First-principles data

Q: What does r²SCAN give for HfZr3Zn4 [Im-3m]?
A: The min. optical phonon freq. at Γ (imag. as negative) is 65.01 cm⁻¹.

Q: What does SevenNet-l3i5+D3(BJ) (machine-learned potential) give for tellurobismuthite (Bi2Te3) (+1.5% axial strain in the [11-20] direction)?
A: The min. optical phonon freq. at Γ (imag. as negative) is 38.06 cm⁻¹.

Task: estimate the CHGNet 0.3.0 (machine-learned potential) result for SnSi3 [Imm2] (uniaxial strain ∥ [001]: +1.6%, transverse dimensions constant).
Answer: min. optical phonon freq. at Γ (imag. as negative) 46.42 cm⁻¹

Task: estimate the GGA-PBEsol result for Pt2W [Immm] (uniaxial strain ∥ [100]: -2.25%, transverse dimensions constant).
Answer: min. optical phonon freq. at Γ (imag. as negative) 116.1 cm⁻¹

Task: estimate the r²SCAN result for CsCl-type KH [Pm-3m] (+1.2% biaxial strain parallel to (001)).
Answer: min. optical phonon freq. at Γ (imag. as negative) 405.2 cm⁻¹, mean electronic dielectric constant ε∞ 2.877, long-wavelength refractive index n∞ averaged over polarisation directions 1.696 and optical birefringence (extraordinary minus ordinary) -0.004
Experimentally, unstrained KH (Fm-3m) has a refractive index of 1.453 (at 589 nm, 298 K).

Task: estimate the HSE06 result for AgKCsSb [P21/m] (-3.6% biaxial strain parallel to (001)).
Answer: min. optical phonon freq. at Γ (imag. as negative) 39.62 cm⁻¹

Task: estimate the HSE06 result for Ir2RbAs2 [I4/mmm].
Answer: min. optical phonon freq. at Γ (imag. as negative) 68.05 cm⁻¹

Task: estimate the GGA-PBEsol result for Al2CuNi3 [P3m1].
Answer: min. optical phonon freq. at Γ (imag. as negative) 65.17 cm⁻¹